crystal & symmetry & case & method & volume [Å³ per atom] \\
\hline
RbC & Immm, orthorhombic & - & PBEsol & 29 \\
Cd3Hg3Se5Te & P3m1 & -1% biaxial strain in the (10-10) plane & Stillinger-Weber (force field) & 28 \\
AgZn4Al2 & C2/m, monoclinic & - & PET-OMAD-S (machine-learned potential) & 16 \\
KHgSb & P63/mmc, hexagonal & - & rVV10 & 35 \\